First-principles data

When the V2Al5(100) surface in P4/mbm, no. 127 (thickness t = 13.4 Å) is calculated with revPBE, the vacuum work function is 3.8 eV.